Crystal & Space group & System & Method & Magnetic moment [μB/atom] \\
\hline
Ir2CoAl3 & C2/m & -2.4% uniaxial strain along [010] & DFT-PBEsol & 0.05 \\